DFT results

formula	symmetry	case	method	remark	result	measured
AlClBr₂	P1, triclinic	-	r2SCAN+D3(BJ)	-	volume 25.7 Å³ per atom	-
Tl₂SrBa₂AsP₃	Cm, monoclinic	cell parameters taken from Ba₂SrIn₂AsP₃	HSE06 hybrid DFT	-	calculated smallest direct gap 0.475 eV	-
Li2BaSiS4	I-42m	-	HISS	-	calculated band gap 4.13 eV	-
LiRbGeF₆	P312, trigonal	cell parameters taken from CsLiGeF₆	DFT (PBEsol)	without LO-TO splitting	highest zone-center phonon 580 cm⁻¹	-
cadmium gallium bismuth telluride CdGa₄Bi₄Te	R3m, rhombohedral	ε_biax = +1.5% in the (11-20) plane	HISS+SOC	-	volume 33.0 Å³ per atom	-
cesium iron fluoride CsFeF₆	R-3m, rhombohedral	-	MACE-MPA-0+D3(BJ) (machine-learned potential)	doubtful: it relaxed to a cell whose proportions differ from the given one's by over 8%	lowest optical phonon at the zone centre (negative if imaginary) -40.05 cm⁻¹	-
CoNi3	R-3m	+2.4% biaxial strain in the (0001) plane	HSE06 hybrid DFT	-	density of states within about 0.2 eV of the Fermi level 0.394 states/eV per atom; spin polarisation near the Fermi level -43.07 %; largest spin moment on one atom 2.019 μB; energy relative to the unstrained cell 14.29 meV/atom; mean in-plane stress, positive in tension -1.337 GPa	unstrained CoNi3 (Fm-3m): ordered moment 1.9 μB (for Co, neutron diffraction)
intermetallic Ba₂MgCdGa₆	C222, orthorhombic	-	DFT (PBEsol)	-	density of states within about 0.4 eV of the Fermi level 0.351 states/eV per atom; shear modulus (Hill average) 31.71 GPa; Young's modulus (Hill average) 78.46 GPa; highest zone-centre vibration of the computed cell 239.6 cm⁻¹; energy of mixing from BaMgGa3 and BaCdGa3 in the I-4m2 structure 1.341 meV/atom; Poisson's ratio (Hill average) 0.237	-